Computed values

* HfMg2O4 [#12], -2.25% (100) biaxial strain, out-of-plane dimension fixed: DFT-r2SCAN mean distance to the nearest neighbour 1.948 Å, shortest distance from Mg to its first shell of neighbours 1.918 Å, longest distance from Mg to its first shell of neighbours 1.992 Å
* ZnBe3Se4 [#215], +1.5% (110) biaxial strain, out-of-plane dimension fixed: DFT-r2SCAN mean distance to the nearest neighbour 2.293 Å, shortest distance from Be to its first shell of neighbours 2.275 Å, longest distance from Be to its first shell of neighbours 2.291 Å
* VHf3Si4 [#47], in the Ti3VSi4 lattice: DFT-r2SCAN mean distance to the nearest neighbour 2.557 Å, mean distance from the Hf site to its 12 nearest neighbours 2.728 Å
* zincblende beryllium selenide, strained +3.38% in shear between [001] and [110]: DFT-r2SCAN mean distance to the nearest neighbour 2.217 Å, shortest distance from Se to its first shell of neighbours 2.217 Å, longest distance from Se to its first shell of neighbours 2.259 Å
* KAs4O6Br [#191], in the KAs4O6Cl lattice: DFT-r2SCAN mean distance to the nearest neighbour 2.060 Å, mean distance from the Br site to its 24 nearest neighbours 3.714 Å
* CaSr3Br8 [#139], [001] axis strained by +3%, remaining dimensions unchanged: DFT-HSE06 mean distance to the nearest neighbour 3.182 Å, shortest distance from Br to its first shell of neighbours 3.165 Å, longest distance from Br to its first shell of neighbours 3.845 Å
* GaSnCsF6 [#1], uniaxial strain ∥ [001]: -3.6%: DFT-PBEsol (remark: doubtful) mean distance to the nearest neighbour 2.055 Å, shortest distance from F to its first shell of neighbours 1.849 Å
* AlKTe2 [#5], in the KAlSe2 lattice: DFT-PBEsol mean distance to the nearest neighbour 2.721 Å, mean distance from the Te site to its 2 nearest neighbours 2.568 Å
* GeSe2 (germanium diselenide) [#166], in the HfSe2 lattice: rVV10 mean distance to the nearest neighbour 2.670 Å, mean distance from the Ge site to its 6 nearest neighbours 2.670 Å
* TlLaSe2 [#166], in the SmTlSe2 lattice: DFT-PBEsol mean distance to the nearest neighbour 3.010 Å, mean distance from the La site to its 6 nearest neighbours 2.947 Å
* NaZnBi [P63mc], on the lattice of NaZnSb: DFT-PBEsol mean distance to the nearest neighbour 2.813 Å, mean distance from the Bi site to its 10 nearest neighbours 3.047 Å
* Bi2Ru3Ti2 [#160], in the Ti2Ru3Sb2 lattice: DFT-HSE06 mean distance to the nearest neighbour 2.624 Å, mean distance from the Bi site to its first shell of neighbours 2.878 Å
* Al2Te5 [#87], in the In2Te5 lattice: DFT-r2SCAN mean distance to the nearest neighbour 2.744 Å, mean distance from the Al site to its 4 nearest neighbours 2.693 Å
* BaSrPdZn [R3m], on the lattice of BaSrPdAl: DFT-r2SCAN mean distance to the nearest neighbour 2.949 Å, mean distance from the Zn site to its 3 nearest neighbours 2.561 Å
* V2IrC [R3m], +1% uniaxial strain along [11-20], other dimensions held: DFT-r2SCAN mean distance to the nearest neighbour 2.162 Å, shortest distance from Ir to its first shell of neighbours 2.667 Å, longest distance from Ir to its first shell of neighbours 2.863 Å
* L10 CuAu, [001] axis strained by -2.4%, remaining dimensions unchanged: DFT-r2SCAN mean distance to the nearest neighbour 2.679 Å, shortest distance from Cu to its first shell of neighbours 2.679 Å
* Rh5Ge3 [Cmmm], on the lattice of Rh5Sn3: DFT-r2SCAN mean distance to the nearest neighbour 2.640 Å, mean distance from the Ge site to its first shell of neighbours 2.819 Å
* Al2PAs [#160], +2.25% (0001) biaxial strain, out-of-plane dimension fixed: DFT-r2SCAN mean distance to the nearest neighbour 2.422 Å, shortest distance from P to its first shell of neighbours 2.388 Å, longest distance from P to its first shell of neighbours 2.441 Å
* La2CdSiO6 [#148], in the MgLa2SiO6 lattice: DFT-r2SCAN mean distance to the nearest neighbour 1.903 Å, mean distance from the Cd site to its 6 nearest neighbours 2.137 Å
* rhombohedral Sb [R-3m], +1% biaxial strain in the (11-20) plane, other dimensions held: DFT-r2SCAN mean distance to the nearest neighbour 2.927 Å, shortest distance from Sb to its first shell of neighbours 2.927 Å, longest distance from Sb to its first shell of neighbours 2.934 Å
* PtSr2Se [#123], in the Ba2PtSe lattice: DFT-r2SCAN mean distance to the nearest neighbour 3.263 Å, mean distance from the Sr site to its 6 nearest neighbours 3.264 Å
* MgTi2Ir [Fm-3m], on the lattice of MgSc2Ir: DFT-r2SCAN mean distance to the nearest neighbour 2.887 Å, mean distance from the Ti site to its 8 nearest neighbours 2.887 Å
* SnSrBa [#129], in the BaCaSn lattice: DFT-r2SCAN mean distance to the nearest neighbour 3.329 Å, mean distance from the Sr site to its 4 nearest neighbours 3.314 Å
* PtW [#51], in the TaPt lattice: DFT-r2SCAN mean distance to the nearest neighbour 2.787 Å, mean distance from the W site to its 12 nearest neighbours 2.840 Å
* TlZnF6 [#2], in the HgTlF6 lattice: r²SCAN+D3(BJ) mean distance to the nearest neighbour 1.967 Å, mean distance from the Zn site to its 4 nearest neighbours 1.904 Å
* Pt2Mo [#71], +1.6% (100) biaxial strain, out-of-plane dimension fixed: DFT-r2SCAN mean distance to the nearest neighbour 2.752 Å, shortest distance from Mo to its first shell of neighbours 2.760 Å, longest distance from Mo to its first shell of neighbours 2.845 Å
* BaAgBi [P-6m2], on the lattice of BaAgSb: DFT-r2SCAN mean distance to the nearest neighbour 3.077 Å, mean distance from the Bi site to its 3 nearest neighbours 2.780 Å
* Ir2ZrAs2 [#139], in the ZrCo2As2 lattice: DFT-r2SCAN mean distance to the nearest neighbour 2.405 Å, mean distance from the Ir site to its 4 nearest neighbours 2.358 Å
* HfTi2N3 [#71], in the Ti2NbN3 lattice: DFT-r2SCAN mean distance to the nearest neighbour 2.112 Å, mean distance from the Hf site to its 6 nearest neighbours 2.168 Å
* Al5Cu [#47], in the AgAl5 lattice: DFT-r2SCAN mean distance to the nearest neighbour 2.755 Å, mean distance from the Cu site to its 12 nearest neighbours 2.796 Å
* Ga2Cu3ScO6 [#164], in the ScCu3In2O6 lattice: DFT-r2SCAN mean distance to the nearest neighbour 1.944 Å, mean distance from the Ga site to its 6 nearest neighbours 2.121 Å
* Sr2Ag3In [Cm], on the lattice of Ba2Ag3In: DFT-r2SCAN mean distance to the nearest neighbour 3.073 Å, mean distance from the Sr site to its 16 nearest neighbours 3.741 Å